We ran rev-vdW-DF2 on a single bromine atom in place of Ti in the top plane of the Si/Ti-terminated C54 TiSi2 (131) surface (axis convention a < b < c, Br relaxes away from the substitutional site) (remark: this method missed its lab check on pure metals; metastable, as the impurity lies lower away from the site; reference state: a host atom moved far off its site; reference state: metastable, as a structure with a displaced host atom lies lower) and found that its seg. energy (ref. like site at depth 4.6 Å, negative favors this site) is -5.07 eV. We ran ωB97X-D3(BJ) on the transition state for gas-phase ligand exchange between Ta(CH3)3Cl2 and GeH4 to give TaH(CH3)2Cl2 and GeH3CH3 (on the singlet surface) and found that its r_Ta–C (breaking bond) is 2.36 Å, its MBO(Ta–C) for the breaking bond is 0.63, its r_Ge–H (breaking bond) is 1.76 Å, its MBO(Ge–H) for the breaking bond is 0.36, its Ta···H separation in the nascent bond is 1.83 Å and its Ta–H Mayer bond order (forming bond) is 0.51. When CH2CHCCH adsorbed on the Al-terminated Ni2Al3(10-11) surface is calculated with rev-vdW-DF2, the change in zero-point energy upon adsorption is 0.02 eV, the net atoms-in-molecules (AIM) charge of the adsorbate is -2.99 e, the change in work function due to adsorption of one adsorbate per 1.21 nm² is 0.01 eV and the upper end of the adsorbate's harmonic vibrational spectrum is 2990 1/cm. When a Zn atom (neighbours O at 1.97, 2.00 and 2.08 Å; H at 1.66 Å; nearest metal Zn at 3.00 Å; 1.66 Å from the defect) at an O vacancy holding one H (charge -1; as H on metal; the missing O was bonded to 1 In, 1 Ga and 2 Zn; nearest metals Ga at 1.5 Å, Zn at 1.9 Å, In at 2.0 Å, Zn at 2.7 Å and Zn at 2.8 Å) in amorphous In-Ga-Zn-O (In:Ga:Zn = 5:1:6) is calculated with r2SCAN (remark: not checked against measurements; a learned potential made the glass; it may ionize in a larger cell; metals trap two of the electrons, and in HSE06 such forms are almost never as stable as charge +1; without the cell's charged background, about 0.2 eV higher per unit of positive charge; with the core hole its sign may differ), the initial-state ΔBE(Zn 1s) vs. the Zn mean in the defect-free film is 0.34 eV and the initial-state Zn 1s core-level binding energy shift relative to the same atom in the defect-free structure is 0.30 eV. We ran TASK on an interstitial C defect in the near-interface region of an Al2O3/4H-SiC(0001) stack (0.7 Å into the amorphous Al2O3 from interface 1, the Si face, (0001), of 4H-SiC against Al2O3, bonded to 1 C + 3 Si at charge +2, bonded to 4 Si at charge -2) (remark: one site in one model; includes a wider rearrangement of the stack; the defect moves or rebonds away from this site; its depth differs with its charge; the same calculation in HSE06 missed its lab check) and found that its Hubbard U of the defect level, U_eff, with q = +1 as the middle charge state is -1.79 eV. We ran r2SCAN on an O atom (bonded to 4 Zn; 2.96 Å from the defect) at interstitial H (charge -1; as H on metal; nearest metals Zn at 1.5 Å, Zn at 2.0 Å, Zn at 2.7 Å, Zn at 2.8 Å and Zn at 3.0 Å) in Ga-Zn-O in the amorphous phase (Ga:Zn at. ratio 1:5) (remark: not checked against measurements; a learned potential made the glass; usually not the lowest form at this charge; without the cell's charged background, about 0.2 eV higher per unit of positive charge; with the core hole its sign may differ) and found that its initial-state ΔBE(O 1s) vs. the O mean in the defect-free film is 0.26 eV and its initial-state O 1s core-level binding energy shift relative to the same atom in the defect-free structure is -0.07 eV. When a Si atom (bonded to 3 O at 1.62 to 1.65 Å and 1 Si at 2.41 Å; 1.3 Å from the defect's centre; 3.6 Å into the amorphous SiO2 from the interface) at an O vacancy (charge 0; 4.3 Å into the amorphous SiO2 from the interface) in a stack of SiO2 layer on the (1-100) surface of GaN is calculated with HSE06 (remark: one small model of the interface), the net charge on Si from ground-state IAO population analysis is 1.41 e. We ran PBE0-D3(BJ) on r²SCAN+rVV10 geometries on the reaction Si-N + HCl → Si-Cl + H-N of one molecule with one Si-N bond in SiN:H (Si-rich, amorphous, H content 13 at.%, model Si52N56H16) (at one 1.73 Å bond picked as typical, with the attacked Si bonded to 1 H, 2 N and 1 Si, and the leaving N to 3 Si at angles of 108° and 127° to the bond) (remark: the glass is a bond-switching model; the attacked bond doesn't fully break) and found that its calculated supercell band gap at Γ in the product state is 3.91 eV.